Within r2SCAN, the (11-20) surface plane of CuPt-ordered InAs0.5Sb0.5 (4.5 Å slab) (remark: doubtful: it includes the strain energy of another functional's geometry) is found to have an E_surf of 0.39 J/m2.
Within revPBE, the (11-20) surface plane of CuPt-ordered GaAs0.5Sb0.5 (4.2 Å slab) (remark: doubtful: it includes the strain energy of another functional's geometry) is found to have an E_surf of 0.30 J/m2.
Within SevenNet-0 (machine-learned potential), the (001) surface plane of Cr1 N5 Nb4 (I4/mmm, #139) (11.0 Å slab) (remark: not the ground state) is found to have an E_surf of 0.80 J/m2.
Within LDA, the (111) surface plane of L12 Pd3Fe (11.0 Å slab) (remark: doubtful: it includes the strain energy of another functional's geometry) is found to have an E_surf of 2.00 J/m2.
The (100) surface plane of MnP-type nickel monosilicide (10.2 Å slab) was studied in PBE+D2 (remark: doubtful: it includes the strain energy of another functional's geometry), where its E_surf equals 2.67 J/m2.
The (0001) surface plane of low quartz (silicon(IV) oxide) (9.1 Å slab) was studied in PBE (remark: doubtful: it includes the strain energy of another functional's geometry), where its E_surf equals 2.19 J/m2. Measurements on SiO2 (quartz, P3121) find a mean surface energy of 0.78 J/m² (powder).
Within vdW-DF-C09, the (100) surface plane of Pb3 Se2 Sn1 Te2 (C2/m, #12) (21.6 Å slab) (remark: doubtful: it includes the strain energy of another functional's geometry) is found to have an E_surf of 0.59 J/m2.
The (110) surface plane of Au1 In2 (Fm-3m, #225) (9.2 Å slab) was studied in PET-OMat-S (machine-learned potential), where its E_surf equals 0.50 J/m2.
Within PBE, the (100) surface plane of La1 Sb1 Te1 (P4/nmm, #129) (10.9 Å slab) (remark: doubtful: it includes the strain energy of another functional's geometry) is found to have an E_surf of 0.82 J/m2.
The (11-20) surface plane of ordered Mg0.5Cd0.5Te (P3m1, #156) (9.1 Å slab) was studied in PBE+D3(BJ) (remark: doubtful: it includes the strain energy of another functional's geometry), where its E_surf equals 0.39 J/m2.
Within r2SCAN, the (111) surface plane of CaF2-type nickel disilicide (15.7 Å slab) (remark: doubtful: it includes the strain energy of another functional's geometry) is found to have an E_surf of 1.13 J/m2.
The (110) surface plane of Ge1 Si1 Ti1 (F222, #22) (6.3 Å slab) was studied in r2SCAN (remark: doubtful: it includes the strain energy of another functional's geometry), where its E_surf equals 1.61 J/m2.
The (001) surface of epsilon-Cu3Sn (Pmmn) (9.6 Å film) was studied in PET-OMat-S (machine-learned potential), where its E_surf equals 0.76 J/m2.
The (0001) surface plane of Cu1 Mg1 O3 (R-3, #148) (18.2 Å slab) was studied in r2SCAN, where its E_surf equals 0.84 J/m2.
The (11-20) surface plane of Ag1 In1 Ni1 (P3m1, #156) (6.6 Å slab) was studied in LDA (remark: doubtful: it includes the strain energy of another functional's geometry), where its E_surf equals 1.36 J/m2.
Within r2SCAN, the (110) surface of L10 CoNi (P4/mmm) (5.1 Å film) (remark: doubtful: it includes the strain energy of another functional's geometry) is found to have an E_surf of 2.49 J/m2.
The (100) surface plane of laurionite-type HPbOBr (10.9 Å slab) was studied in optB86b-vdW (remark: doubtful: it includes the strain energy of another functional's geometry), where its E_surf equals 0.49 J/m2.
Within PET-MAD-S 1.6 (machine-learned potential), the (11-20) surface plane of calcium subnitride (Ca2N) (R-3m, #166) (5.4 Å slab) is found to have an E_surf of 0.97 J/m2.
Within rigid-ion Morse (force field), the (11-20) surface plane of ordered Mg0.5Zn0.5O (R-3m, #166) (4.6 Å slab) is found to have an E_surf of 2.01 J/m2.
The (110) surface of chalcopyrite CdGeAs2 (I-42d) (8.4 Å film) was studied in r2SCAN (remark: doubtful: it includes the strain energy of another functional's geometry), where its E_surf equals 0.57 J/m2.
The (0001) surface plane of yttrium sesquioxide (Y2O3) (R-3c, #167) (10.1 Å slab) was studied in SevenNet-l3i5 (machine-learned potential), where its E_surf equals 1.30 J/m2. Experiment gives Y2O3 (cubic, Ia-3) a mean surface energy of 1.66 J/m² (surface enthalpy).
Within r2SCAN, the (110) surface plane of Al2 Co1 Pt1 (P4/mmm, #123) (4.2 Å slab) (remark: doubtful: it includes the strain energy of another functional's geometry) is found to have an E_surf of 1.72 J/m2.
Within PBEsol, the (11-20) surface of RuPt (P-6m2) (6.9 Å film) is found to have an E_surf of 2.73 J/m2.
Within PBEsol, the (0001) surface plane of Al1 Co2 Si2 (P-3m1, #164) (4.6 Å slab) (remark: doubtful: it includes the strain energy of another functional's geometry) is found to have an E_surf of 1.77 J/m2.